Computed values

Compound & Space group & System & Theory & Remark & Result \\
\hline
lapieite (CuNiSbS$_{3}$) & - & antisite Ni on the Cu sublattice & HSE06 & - & transition level ε(0/+1) measured from the VBM 0.76 eV; transition level ε(0/+1) measured down from the CBM 0.66 eV \\
LaMnSbO (101) & P4/nmm & outermost layer La, subsurface MnO, from the bulk band edges & r²SCAN & - & E$_{vac}$ − E$_{VBM}$ 2.93 eV \\
HfZrO$_{4}$ (HZO) & P-1 & Hf interstitial, in the growth that favours it most & r2SCAN with HSE06 band edges & further charges may be stable & ΔH$_{f}$ (E$_{F}$ = E$_{VBM}$ + E$_{g}$/2) 0.51 eV \\
wurtzite beryllium telluride & - & Li substitutional on Be, in the growth that favours it most & r2SCAN with HSE06 band edges & - & ΔH$_{f}$ (E$_{F}$ = E$_{VBM}$ + E$_{g}$/2) -0.18 eV \\